Simulation summary

B$_{8}$N$_{2}$AsP$_{3}$Sb$_{2}$ (space group C2); HSE06; E$_{onset}$ (α = 10 μm⁻¹): 3.347 eV; R at 589 nm: 28.77 %; n(589 nm): 3.313; imaginary refractive index (589 nm): 0.000; n(193 nm): 3.044; imaginary refractive index (193 nm): 2.862